Computed values

r²SCAN predicts that the (100) face of CaBi2O6 (space group P42/mnm, #136) (O termination above 2 O and CaBi2) has an E_vac − E_F of 4.6 eV.